Calculated properties

Crystal  Symmetry  System  Theory  Average nearest-neighbor distance ⟨dNN⟩ [angstrom]  Film thickness (nucleus to nucleus) [angstrom]  Shortest interatomic distance [angstrom]
cinnabar-type cadmium telluride  -  (10-10)-oriented surface, film thickness 17.0 Å  DFT-PBEsol  2.766  16.36  2.701
tetragonal ZrMoTe8  P422  (100)-oriented surface, film thickness 13.1 Å  DFT-PBE  2.860  10.63  2.820
Heusler FeCo2Ge  -  (110)-oriented surface, film thickness 8.0 Å  DFT-PBEsol  2.389  6.280  2.339
rhombohedral ordered Cd0.4Zn0.6Se0.4Te0.6  R3m  (11-20)-oriented surface, film thickness 8.7 Å  DFT-PBE  2.578  7.714  2.418